First-principles data

At the PBE+D3 level, a neutral Se vacancy in β-InSe [P63/mmc] (32-atom cell, In-rich) (remark: doubtful: it includes the strain energy of another functional's geometry) shows a defect formation enthalpy ΔHf of 1.21 eV. According to PBE+D3(BJ), a neutral silicon vacancy defect (v_Si) (site 2 of 5) in GeSi₅N₈ [Pm, #6] (pure-element reservoirs, 28-atom supercell) (remark: doubtful: it includes the strain energy of another functional's geometry) has a defect formation enthalpy ΔHf of 11.15 eV. According to r2SCAN, a neutral Pt vacancy in B19 TiPt [Pmma] (32-atom cell, Ti-rich) has a defect formation enthalpy ΔHf of 1.29 eV. According to PET-OMat-S (machine-learned potential), a neutral fluorine vacancy defect (v_F) in LiF (lithium fluoride) [Fm3̄m, #225] (32-atom host supercell, Li-rich regime) has a defect formation enthalpy ΔHf of 0.99 eV. According to PBE, a neutral cadmium interstitial (Cdᵢ) in CdMg₃Te₄ [P4̄3m, #215] (pure-element reservoirs, 32-atom supercell) has a defect formation enthalpy ΔHf of 1.70 eV. At the LDA level, a neutral silicon vacancy defect (v_Si) (site 3 of 6) in Si₆CGe₅ [P3m1, #156] (pure-element reservoirs, 36-atom supercell) (remark: doubtful: it includes the strain energy of another functional's geometry) shows a defect formation enthalpy ΔHf of 2.63 eV. At the r2SCAN level, neutral oxygen at an interstitial site (Oᵢ) in Ti₇WN₈ [P3̄m1, #164] (pure-element reservoirs, 32-atom supercell) shows a defect formation enthalpy ΔHf of 1.10 eV. At the RPBE level, a neutral silicon vacancy defect (v_Si) in Sn₄SiGe₃ [P3m1, #156] (pure-element reservoirs, 32-atom supercell) (remark: doubtful: it includes the strain energy of another functional's geometry) shows a defect formation enthalpy ΔHf of -0.88 eV. At the r2SCAN level, a neutral Pb vacancy (8-fold site) in Pb3ZrTi2O9 [Pm] (30-atom cell, from the pure elements) (remark: doubtful) shows a defect formation enthalpy ΔHf of 4.07 eV. According to rev-vdW-DF2, a neutral molybdenum vacancy defect (v_Mo) in MoWSeTe₃ [P3m1, #156] (pure-element reservoirs, 24-atom supercell) has a defect formation enthalpy ΔHf of 3.66 eV. At the PET-MAD-S 1.6 (machine-learned potential) level, a neutral titanium vacancy defect (v_Ti) in epsilon-dititanium nitride (24-atom host supercell, N-rich regime) shows a defect formation enthalpy ΔHf of 1.29 eV. At the vdW-DF-C09 level, a neutral oxygen vacancy defect (v_O) (site 2 of 2) in AlGaSc₂O₆ [R3, #146] (pure-element reservoirs, 40-atom supercell) (remark: doubtful: it includes the strain energy of another functional's geometry) shows a defect formation enthalpy ΔHf of 5.83 eV. At the PBEsol level, a neutral titanium-on-zirconium antisite defect (Ti_Zr) in Ti₃Zr₂N₅ [C2/m, #12] (pure-element reservoirs, 30-atom supercell) shows a defect formation enthalpy ΔHf of 0.02 eV. At the PBE level, a neutral selenium vacancy defect (v_Se) (site 2 of 3) in Zn₅SSe₃Te [Imm2, #44] (pure-element reservoirs, 30-atom supercell) shows a defect formation enthalpy ΔHf of 3.47 eV. At the PBEsol level, a neutral cadmium-on-sulfur antisite defect (Cd_S) in Be₃CdSSe₃ [R3m, #160] (pure-element reservoirs, 32-atom supercell) shows a defect formation enthalpy ΔHf of 4.86 eV. At the LAK level, a neutral aluminum interstitial (Alᵢ) in α-yttrium trialuminide (24-atom host supercell, Al-rich regime) (remark: doubtful: it includes the strain energy of another functional's geometry) shows a defect formation enthalpy ΔHf of 4.21 eV. At the SevenNet-l3i5+D3(BJ) (machine-learned potential) level, neutral lithium at an interstitial site (Liᵢ) in Sn₃GeO₈ [P2/m, #10] (pure-element reservoirs, 24-atom supercell) shows a defect formation enthalpy ΔHf of -1.09 eV. According to r2SCAN, a neutral titanium interstitial (Tiᵢ) in Ti₃ZrO₈ [Pm, #6] (pure-element reservoirs, 24-atom supercell) has a defect formation enthalpy ΔHf of 0.33 eV. At the r2SCAN level, a neutral silicon vacancy defect (v_Si) (site 3 of 3) in Ge₇Si₃ [R3m, #160] (30-atom host supercell, Ge-rich regime) (remark: doubtful: it includes the strain energy of another functional's geometry) shows a defect formation enthalpy ΔHf of 3.12 eV. According to PBE, a neutral Ni vacancy in NiO [Fm-3m] (32-atom cell, O-rich) (remark: doubtful) has a defect formation enthalpy ΔHf of -2.76 eV. At the AM05 level, a neutral cesium vacancy defect (v_Cs) (next to 4 Br, 6 Cs and 4 I) in Cs₃BrI₂ [Cmmm, #65] (pure-element reservoirs, 24-atom supercell) (remark: doubtful: it includes the strain energy of another functional's geometry) shows a defect formation enthalpy ΔHf of 3.63 eV. At the LDA level, neutral hydrogen at an interstitial site (Hᵢ) in B₂NP [R3m, #160] (pure-element reservoirs, 28-atom supercell) shows a defect formation enthalpy ΔHf of 0.54 eV. At the PBE level, neutral oxygen at an interstitial site (Oᵢ) in Ge₃Si₂C₃ [P3m1, #156] (pure-element reservoirs, 32-atom supercell) shows a defect formation enthalpy ΔHf of -1.46 eV. At the LDA level, a neutral carbon vacancy defect (v_C) in Si₂CGe [Cm, #8] (32-atom supercell, +2% in-plane biaxial strain, (101̄0)-oriented in the ordered crystal's frame, pure-element reservoirs) (remark: doubtful: it includes the strain energy of another functional's geometry) shows a defect formation enthalpy ΔHf of -2.57 eV. At the PET-OMat-S (machine-learned potential) level, a neutral magnesium vacancy defect (v_Mg) in ScMg [R3̄m, #166] (32-atom host supercell, Sc-rich regime) shows a defect formation enthalpy ΔHf of 1.39 eV. According to MACE-MPA-0 (machine-learned potential), a neutral bismuth vacancy defect (v_Bi) (site 1 of 2) in Bi₄CdCaO₁₂ [Pm, #6] (pure-element reservoirs, 36-atom supercell) has a defect formation enthalpy ΔHf of 8.77 eV. At the r2SCAN level, a neutral O interstitial in alpha-ZrSi [Pnma] (32-atom cell, Si-rich) (remark: doubtful: it includes the strain energy of another functional's geometry) shows a defect formation enthalpy ΔHf of -1.81 eV. According to PBE, a neutral Pt vacancy in Pt [Fm-3m] (27-atom cell, from the pure elements) has a defect formation enthalpy ΔHf of 0.64 eV. As measured, Pt (fcc, Fm-3m) has a vacancy formation energy of 1.49 eV (monovacancy, from mono- and divacancy analysis of self-diffusion). According to PET-OMAD-S (machine-learned potential), a neutral Ga vacancy (site 2 of 2) in Ga3AlAs4 [P-4m2] (under +1% of biaxial strain in the (001) plane, 32-atom cell, from the pure elements) has a defect formation enthalpy ΔHf of 3.18 eV. At the optB88-vdW level, a neutral silicon interstitial (Siᵢ) in Si (silicon) [I4₁/amd, #141] (biaxially strained by +1% in the (001) plane, supercell of 32 atoms, pure-element chemical potentials) (remark: doubtful: it includes the strain energy of another functional's geometry) shows a defect formation enthalpy ΔHf of 4.28 eV. At the LDA level, a neutral phosphorus-on-boron antisite defect (P_B) in cristobalite-type boron phosphate [I4̄, #82] (pure-element reservoirs, 30-atom supercell) (remark: doubtful: it includes the strain energy of another functional's geometry) shows a defect formation enthalpy ΔHf of 5.32 eV. At the PBE+D3(BJ) level, a neutral Se vacancy in NbMoS2Se2 [P-6m2] (24-atom cell, from the pure elements) shows a defect formation enthalpy ΔHf of 3.13 eV.